Simulation summary

- copper (Fm-3m), substitutional-interstitial Mg-C pair (Mg on the Cu site), 108-site supercell, pair separation 4.04 Å, 1 common host neighbor, C coordinated by 6 Cu: DFT-r2SCAN nearest C–Cu separation 1.90 Å